Q: What does PBE give for SnSi₄C₅ (R3m) (+4.5% (0001) biaxial strain, out-of-plane dimension fixed)?
A: The nearest-neighbor distance averaged over all atoms is 1.935 Å, the shortest C nearest-neighbour distance is 1.871 Å and the maximum distance from C to its first-shell neighbors is 2.115 Å.